Simulation summary

crystal  space group  functional  reflectance (450 nm) [%]  reflectance (550 nm) [%]  reflectance (633 nm) [%]  reflectance (650 nm) [%]
Mo1 Zn1 Zr6  I4/mmm  r2SCAN meta-GGA  54  58  61  62